First-principles data

1. tetragonal polymorph of ZrO₂ (P42/nmc), in-plane cell vectors of the polar phase's (101) plane scaled by +2% biaxial strain, own orientation of lowest energy: r²SCAN+rVV10 average Bader charge per Zr atom 2.70 e, average Bader charge per O atom -1.35 e